{"compound": "monoclinic HfNb2C3 (100) surface", "space_group": "C2/m, #12", "system": "9.6 Å thick layer", "method": "PBE", "surface formation energy [J m⁻²]": 3.24}
{"compound": "WGeSn", "space_group": "C2/m", "system": "(100) surface, 4.3 Å film", "method": "r2SCAN", "remark": "doubtful: it includes the strain energy of another functional's geometry", "surface formation energy [J m⁻²]": 1.19}
{"compound": "NiPdSi2", "space_group": "Pmn21", "system": "(100) surface, 5.1 Å film", "method": "PBEsol", "surface formation energy [J m⁻²]": 1.72}
{"compound": "hexagonal TiPdGe (10-10) surface", "space_group": "P-62m, #189", "system": "7.6 Å thick layer", "method": "PBEsol", "surface formation energy [J m⁻²]": 1.84}
{"compound": "tetragonal PdAu2 (001) surface", "space_group": "I4/mmm, #139", "system": "6.0 Å thick layer", "method": "PBE", "surface formation energy [J m⁻²]": 0.96}
{"compound": "anatase hafnium dioxide (110) surface", "system": "4.2 Å thick layer", "method": "PBEsol", "surface formation energy [J m⁻²]": 2.02}
{"compound": "Co3ZnSi5", "space_group": "P3m1", "system": "(11-20) surface, 7.6 Å film", "method": "SevenNet-0 (machine-learned potential)", "surface formation energy [J m⁻²]": 1.08}
{"compound": "rhombohedral Ga2Al2PAs3 (11-20) surface", "space_group": "R3m, #160", "system": "3.9 Å thick layer", "method": "MACE-MPA-0 (machine-learned potential)", "surface formation energy [J m⁻²]": 0.60}
{"compound": "wurtzite ZnS", "space_group": "P63mc", "system": "(11-20) surface, 7.7 Å film", "method": "PET-OMAD-S (machine-learned potential)", "surface formation energy [J m⁻²]": 0.45}
{"compound": "rhombohedral elemental bismuth (10-11) surface", "system": "7.6 Å thick layer", "expt.": "Bi (phase not stated): mean surface energy = 0.55 J/m² (523 K)", "method": "WC", "remark": "doubtful: it includes the strain energy of another functional's geometry", "surface formation energy [J m⁻²]": 0.38}
{"compound": "B11 TiAg (110) surface", "space_group": "P4/nmm, #129", "system": "4.1 Å thick layer", "method": "PBEsol", "surface formation energy [J m⁻²]": 1.75}
{"compound": "zinc-blende InP", "space_group": "F-43m", "system": "(110) surface, 10.5 Å film", "expt.": "surface energy = 0.86 J/m² ((110) face, fracture surface energy)", "method": "LDA", "remark": "doubtful: it includes the strain energy of another functional's geometry", "surface formation energy [J m⁻²]": 0.77}
{"compound": "Ca3BN3", "space_group": "P4/mmm", "system": "(110) surface, 5.1 Å film", "method": "LDA", "remark": "doubtful: it includes the strain energy of another functional's geometry", "surface formation energy [J m⁻²]": 0.79}
{"compound": "orthorhombic MgHf2O5 (001) surface", "space_group": "Cmcm, #63", "system": "5.2 Å thick layer", "method": "MACE-MPA-0 (machine-learned potential)", "surface formation energy [J m⁻²]": 1.67}
{"compound": "orthorhombic HfNF (100) surface", "space_group": "Pmn2_1, #31", "system": "8.3 Å thick layer", "method": "PBEsol", "remark": "doubtful: it includes the strain energy of another functional's geometry", "surface formation energy [J m⁻²]": 2.00}
{"compound": "hexagonal TiWGe (10-10) surface", "space_group": "P-62m, #189", "system": "12.1 Å thick layer", "method": "PBE", "remark": "doubtful: it includes the strain energy of another functional's geometry", "surface formation energy [J m⁻²]": 2.08}